Calculated properties

LDA run on Ag₂CoIrTe₄ (P2/m) finished: electronic DOS in a window of about ±0.4 eV centered on the Fermi energy = 0.371 states/eV per atom
GGA-PBEsol run on Fe₆PdNi₅ (Cmmm), Oᵢ×, 36-atom cell, from the pure elements (remark: doubtful) finished: formation energy E_f = 1.11 eV